DFT results

SrLaGa4 (P6/mmm), interstitial Cl by r2SCAN => binding energy of an extra chlorine atom to the host lattice 1.51 eV, effective volume of one added chlorine atom 22.7 Å^3, change in total magnetization of the cell upon insertion of one Cl atom 0.00 μ_B
Co10GaB3 (Fm-3m), Cl interstitial defect (Cl_i) by r2SCAN => binding energy of an extra chlorine atom to the host lattice -1.88 eV, effective volume of one added chlorine atom 10.9 Å^3, change in total magnetization of the cell upon insertion of one Cl atom 1.11 μ_B
BiInO4 (Cmmm), interstitial Cl by r2SCAN => binding energy of an extra chlorine atom to the host lattice -2.75 eV, effective volume of one added chlorine atom 21.5 Å^3, change in total magnetization of the cell upon insertion of one Cl atom 0.00 μ_B
beta-strontium aluminate (P63), Cl interstitial defect (Cl_i) by r2SCAN => binding energy of an extra chlorine atom to the host lattice -1.13 eV, effective volume of one added chlorine atom 5.7 Å^3, change in total magnetization of the cell upon insertion of one Cl atom 1 μ_B
Ti5Si2Sb (I4/mcm), interstitial Cl by r2SCAN => binding energy of an extra chlorine atom to the host lattice 0.67 eV, effective volume of one added chlorine atom 17.0 Å^3, change in total magnetization of the cell upon insertion of one Cl atom 0.00 μ_B
Sr3W2O9 (C2/c), Cl interstitial defect (Cl_i) by r2SCAN (remark: for that concentration alone, with the framework broken) => binding energy of an extra chlorine atom to the host lattice -2.25 eV
Sc3RhO (Cmcm), interstitial Cl by r2SCAN (remark: with one O atom pushed out of its site, with the framework broken) => binding energy of an extra chlorine atom to the host lattice 1.14 eV
inverse spinel Zn2SnO4 (Imma), interstitial Cl by r2SCAN (remark: with the framework broken) => binding energy of an extra chlorine atom to the host lattice -4.03 eV
In2Te (P-3m1), Cl interstitial defect (Cl_i) by r2SCAN+rVV10 (remark: with the framework broken) => binding energy of an extra chlorine atom to the host lattice 1.00 eV
yttrium carbodiimide (C2/m), Cl interstitial defect (Cl_i) by r2SCAN (remark: may include the filling of a band) => binding energy of an extra chlorine atom to the host lattice -0.94 eV
Sr4Zr4O11 (Pm), interstitial Cl by r2SCAN (remark: may include the filling of a band, for that concentration alone) => binding energy of an extra chlorine atom to the host lattice 2.46 eV
Sr2Fe2OSe2F2 (I4/mmm), interstitial Cl by r2SCAN (remark: with one F atom pushed out of its site, with the framework broken) => binding energy of an extra chlorine atom to the host lattice -0.97 eV